compound & case & theory & remark & thermodynamic charge-state transition energy (0/-1) measured from the valence band top of 4H-SiC [eV] \\
\hline
an O vacancy with added H near the interface of SiO2 on the polar faces of 4H-SiC & 3.1 Å into the amorphous SiO2 from interface 1, the Si face, (0001), of 4H-SiC against SiO2 & DFT-HSE06 & one site in one model; its rebonding leaves an atom further out short of a bond; this method missed its lab check & 3.12 \\